Calculated properties

According to DFT-HSE06, a neutral missing Sc atom in a sheet of scandium indium sulfide (ScInS₃) (20-atom cell) (remark: doubtful: the cell, or its vacuum, may be too small for this result) has an IP of 6.94 eV.

At the HSE12s level, a MnBaP₂Se₈(11-20) slab (space group P-3) (9.1 Å film) (remark: doubtful) shows an IP of 5.82 eV.

At the r2SCAN+rVV10 level, the (100) surface of YSc2N3 (space group P4/nmm) (9.8 Å film) shows an IP of 3.25 eV.

According to r2SCAN+rVV10, the (001) surface of Sr2SnS3 (space group C2/c) (11.9 Å film) has an IP of 3.75 eV.

At the DFT (LDA) level, a 2D sheet of manganese platinum oxide (MnPt₃O₈) (space group R-3m) (1 layer) (remark: not the ground state) shows an IP of 7.13 eV.

According to vdW-DF2, the (010) surface of Ba2CN2I2 (space group C2/m) (9.5 Å film) has an IP of 5.16 eV.

At the HISS level, a (100) slab of zinc phosphide (ZnP₂) (space group Pna2₁) (18.4 Å film) shows an IP of 5.65 eV.

At the HISS+SOC level, a (010) slab of bismuth indium gallium sulfide (BiIn₂GaS₆) (space group P2₁/m) (5.7 Å film) shows an IP of 7.02 eV.

According to DFT (LDA), a SrTeF₆(100) slab (space group C2/m) (13.4 Å film) has an IP of 7.53 eV.

According to BLYP+D3(BJ), a 2D sheet of LaFI₂ (space group P6₃/mmc) (1 layer) has an IP of 6.05 eV.

At the DFT (LDA) level, a neutral missing Sn atom (next to 6 S) in a sheet of PtSn₂S₅Se (27-atom cell) (remark: doubtful) shows an IP of 5.54 eV.

At the HISS level, an I substitutional on Te (site 2 of 2) in a sheet of Mo₅S₇SeTe₂ (16.7% I) (remark: doubtful) shows an IP of 5.30 eV.